N2 adsorbed on hydroxylated bixbyite Y2O3(111), with 3.1 bridging OH per nm², coverage 0.52 per nm², intact by r2SCAN+rVV10 → shortest adsorbate–surface N–Y distance 2.76 Å, largest change in N-N bond length on adsorption 0.001 Å